DFT results

At the SevenNet-0 (machine-learned potential) level, trigonal Al2Cu2MgCa [P-3m1] (remark: without LO-TO splitting) shows a highest-frequency Γ mode without LO–TO splitting of 309 cm⁻¹. At the SevenNet-0 (machine-learned potential) level, RbZrBr3 [P63/mmc] (remark: without LO-TO splitting) shows a highest-frequency Γ mode without LO–TO splitting of 186 cm⁻¹. At the SevenNet-l3i5 (machine-learned potential) level, cubic TiY3O [Pm-3m] (remark: without LO-TO splitting) shows a highest-frequency Γ mode without LO–TO splitting of 297 cm⁻¹. At the DFT (PBEsol) level, orthorhombic zinc metasilicate (ZnSiO3) [Ibam] (+2% uniaxial strain along [001], other dimensions held) (remark: without LO-TO splitting) shows a highest-frequency Γ mode without LO–TO splitting of 1044 cm⁻¹. According to DFT (PBEsol), cubic plutonium dodecaboride (PuB12) [Fm-3m] (remark: without LO-TO splitting) has a highest-frequency Γ mode without LO–TO splitting of 1052 cm⁻¹. At the DFT (PBEsol) level, tetragonal PtCoSi4 [P4/mmm] (remark: without LO-TO splitting) shows a highest-frequency Γ mode without LO–TO splitting of 419 cm⁻¹. According to PET-OMat-S (machine-learned potential), tetragonal Sc2AgAsSe2 [I-4m2] (remark: without LO-TO splitting) has a highest-frequency Γ mode without LO–TO splitting of 265 cm⁻¹. According to DFT-LDA, YGaBr6 [Fm-3m] (remark: without LO-TO splitting) has a highest-frequency Γ mode without LO–TO splitting of 224 cm⁻¹. According to EAM (force field), rhombohedral Al4CuCo2Pt [R-3m] (remark: without LO-TO splitting) has a highest-frequency Γ mode without LO–TO splitting of 291 cm⁻¹. At the PET-OMat-S+D3(BJ) (machine-learned potential) level, triclinic C26H10N4 [P-1] (at 8 GPa) (remark: without LO-TO splitting) shows a highest-frequency Γ mode without LO–TO splitting of 3213 cm⁻¹. According to EAM (force field), monoclinic PdPtCo6 [Cm] (remark: without LO-TO splitting) has a highest-frequency Γ mode without LO–TO splitting of 280 cm⁻¹. According to optB88-vdW, cubic Cs2SeI6 [Fm-3m] (remark: without LO-TO splitting) has a highest-frequency Γ mode without LO–TO splitting of 173 cm⁻¹. At the SevenNet-l3i5 (machine-learned potential) level, tetragonal tungsten diarsenide (WAs2) [I4/mcm] (remark: without LO-TO splitting) shows a highest-frequency Γ mode without LO–TO splitting of 237 cm⁻¹. At the PET-OMAD-S+D3(BJ) (machine-learned potential) level, C8H6I4 [P-1] (at 1.5 GPa) (remark: without LO-TO splitting) shows a highest-frequency Γ mode without LO–TO splitting of 3065 cm⁻¹. According to r2SCAN meta-GGA, hexagonal GaCuU [P-62m] (remark: doubtful; without LO-TO splitting) has a highest-frequency Γ mode without LO–TO splitting of 201 cm⁻¹. According to PET-OMat-S (machine-learned potential), MgV2O4 [R3m] (remark: not the ground state; without LO-TO splitting) has a highest-frequency Γ mode without LO–TO splitting of 647 cm⁻¹.